Computed values

- NbWS2Se2 (space group P-6m2), neutral W vacancy, 24-atom cell, from the pure elements: LDA (remark: doubtful: it includes the strain energy of another functional's geometry) formation energy E_f 6.2 eV
- tetragonal TlInSe2, Tl_In^{0}, supercell size: 32 atoms: PBE computed largest eigenvalue gap in the neighborhood of the Fermi level 0.357 eV, computed HOMO-LUMO gap 0.357 eV [experiment: undoped TlInSe2 (I4/mcm): band gap = 1.2 eV (indirect)]
- ordered SnW0.5Mo0.5S4 (space group Pmm2), Al_Sn (site 1 of 2), on 1 of 4 sublattice sites: optB88-vdW (remark: doubtful: it includes the strain energy of another functional's geometry) substitution energy -1.6 eV
- ordered Ga0.5Al0.5N(100) slab (space group P-4m2), 14.1 Å thick film: PBEsol valence band maximum below the vacuum level 5.7 eV
- ordered Na0.5Li0.5MgVO4 (space group Amm2): PBE0 (remark: doubtful: it includes the strain energy of another functional's geometry) energy of mixing ΔE_mix (reference states: LiMgVO4 and NaMgVO4, both in space group Cmcm) 16.75 meV atom⁻¹
- Hf6O (space group P-31c), P substituting for O, 1 in 6: PBEsol substitution energy 4.0 eV
- ordered W0.5Mo0.5(010) slab (space group Cmmm), 9.0 Å thick film: PBEsol vacuum work function 4.5 eV
- HfSSe, V_Se^{0} in a sheet, supercell size: 36 atoms: HSE06 computed largest eigenvalue gap in the neighborhood of the Fermi level 1.498 eV, largest on-site spin moment 0.000 Bohr magnetons